Calculated properties

interstitial H in a non-crystalline In-Mg-Zn mixed oxide (In:Mg:Zn = 3:1:2 by moles of metal), average over sites by HSE06 (relaxed in HSE06) (remark: a learned potential made the glass; not checked against measurements; some of its traps are shallow in r2SCAN, and may ionise in a larger cell) → energy as a hydroxyl beside two trapped electrons less that as a hydride (charge -1) -0.55 eV
interstitial H in amorphous In2O3 (in cells of 150 atoms), average over sites by DD-PBE0 (remark: a learned potential made the glass; not checked against measurements; some of its traps are shallow in r2SCAN, and may ionise in a larger cell) → energy as a hydroxyl beside two trapped electrons less that as a hydride (charge -1) -0.28 eV